{"compound": "C10H8BrN3O2", "space_group": "P21/m", "method": "EV93", "remark": "doubtful: the k-points may have missed a band edge, or a crossing of bands", "harmonic mean of the directional hole effective masses [mₑ]": 6.112}
{"compound": "InBP2", "space_group": "P-4m2", "method": "LDA", "remark": "doubtful: the gap is so narrow that the bands may be crossed or inverted", "calculated band-gap energy [eV]": 0.05}
{"compound": "Ga5IrNb", "space_group": "P4/mmm", "system": "at 15 GPa", "method": "LDA", "calculated band-gap energy [eV]": 0.00}
{"compound": "ordered Cd0.6Zn0.4Te", "space_group": "I-4m2", "method": "LDA", "mean atomic volume [Å^3/atom]": 30.3}